compound	case	method	remark	trap energy ET − Ev in Al0.25Ga0.75N band-edge reference, vertical transition +2 → +1 [eV]	E_relax after vertical transition (+2 → +1) [eV]	ΔQ (+2/+1) [amu^½ Å]
N vacancy near the interface of Si3N4 deposited on the polar faces of Al0.25Ga0.75N	distance into Al0.25Ga0.75N from interface 1 of 3.9 Å, interface 1 being the metal-polar (0001) face of Al0.25Ga0.75N against Si3N4, neighbours 4 Ga	HSE06	one site in one model; a metastable level; this method missed its lab check; includes rebonding	1.56	0.97	3.6